Calculated properties

## Pd6Ca2As3(10-10) surface in P-62m, no. 189, 6.3 Å film
r²SCAN+SOC results
E_vac − E_F: 3.79 eV

## Sr2TlInI6 in R3, neutral I interstitial, 30-atom cell, from the pure elements
TM results
remark: doubtful: it includes the strain energy of another functional's geometry
defect formation enthalpy ΔH_f: -0.33 eV

## Mg11YCu in C2/m
MS-B86bl results
DOS within ~0.4 eV of E_F: 0.435 states/eV per atom

## Zn6Au3La2 in P31m, no. 157, neutral missing Au atom, 33-atom cell, from the pure elements
hybrid DFT (HSE06) results
remark: doubtful: it includes the strain energy of another functional's geometry
defect formation enthalpy ΔH_f: 1.38 eV

## ordered CaCuAs0.5Sb0.5 in P-6m2, no. 187
DFT (PBEsol) results
remark: doubtful: the average over energy may be far from the value at the Fermi level itself, and can even change the other way
DOS within ~0.4 eV of E_F: 0.235 states/eV per atom

## Ni3Co8Rh5 in P3m1, no. 156
HISS results
remark: doubtful: the cell isn't fully relaxed
DOS within ~0.4 eV of E_F: 0.309 states/eV per atom
spin polarization ratio near the Fermi energy: -18.27 %
largest local spin magnetic moment μ_spin: 2.345 Bohr magnetons

## CoIrSrO6(11-20) surface in P312, no. 149, 5.1 Å film
DFT (PBEsol) results
ionization potential (IP): 5.85 eV

## kyanite (Al2SiO5) in P-1, Mn substituting for Al (site 4 of 4), 1 in 8
DFT (PBEsol) results
total magnetization of the cell: 4 Bohr magnetons
largest local spin magnetic moment μ_spin: 3.323 Bohr magnetons

## Zr6HfSc in Amm2, no. 38, neutral missing Sc atom, 32-atom cell, from the pure elements
hybrid DFT (HSE06) results
remark: doubtful: it includes the strain energy of another functional's geometry
defect formation enthalpy ΔH_f: 3.02 eV

## rock-salt HfN in Fm-3m, Li substituting for Hf, 12.5% Li
DFT (r2SCAN) results
DOS within ~0.4 eV of E_F: 0.205 states/eV per atom

## GeTe2(001) surface in C2/c, no. 15, 11.5 Å film
HSE12s results
computed E_g: 1.11 eV
experimental value: GeTe2 (amorphous): optical gap 0.85 eV (film, as-deposited, 100 nm thick, Tauc plot)

## Al3Zn2 in P-3m1, no. 164
vdW-DF-cx results
DOS within ~0.4 eV of E_F: 0.363 states/eV per atom

## InCu7 in Fm-3m, no. 225, Li-for-Cu substitution (next to 10 Cu and 2 In), 1 in 28
DFT (r2SCAN) results
energy of substitution: -0.28 eV

## Ta2VMn2Co in Cmcm
DFT (r2SCAN) results
mean Co–neighbor distance (12 nearest neighbors): 2.624 Å

## MnMoV2(110) surface in F-43m, no. 216, 10.4 Å film
DFT (PBEsol) results
surface energy: 3.17 J m⁻²

## PdTa(100) surface in P4/nmm, no. 129, 8.2 Å film
rVV10 results
DOS within ~0.2 eV of E_F: 1.090 states/eV per atom

## NbLiO3 in Pm, no. 6, P-for-O substitution (2-fold site), 1 in 18
LAK results
remark: doubtful: it includes the strain energy of another functional's geometry
energy of substitution: 5.92 eV

## Pb2RuNaO6(001) surface in P21/c, no. 14, 12.1 Å film
DFT (PBEsol) results
E_vac − E_F: 4.43 eV

## In4GaAs4N in I4/m
DFT (r2SCAN) results
calculated density: 6.899 g/cc
avg. NN distance r_NN: 2.448 Å
unit-cell edge length a: 8.551 Å
c-axis lattice parameter: 5.548 Å
mean N–neighbor distance (6 nearest neighbors): 2.461 Å
mean As–neighbor distance (6 nearest neighbors): 2.814 Å

## V2SeS in Pmc21
vdW-DF-C09 results
remark: doubtful: it includes the strain energy of another functional's geometry
formation enthalpy: -0.91 eV per atom

## Rh2Ta(001) surface in Cmcm, no. 63, 3.9 Å film
r²SCAN+SOC results
E_vac − E_F: 4.68 eV

## Ga2ZnGeO6 in P-3m1, no. 164
hybrid DFT (HSE06) results
computed width of the largest electronic gap close to E_F: 1.317 eV
computed HOMO-LUMO gap: 1.317 eV

## stannite SnFeCu2S4
DFT (PBEsol) results
remark: not the ground state
total magnetic moment per atom: 0.47 Bohr magnetons per atom

## D019 InTi3 in P63/mmc, no. 194, Cd-for-In substitution, 1 in 6
hybrid DFT (HSE06) results
DOS within ~0.4 eV of E_F: 0.739 states/eV per atom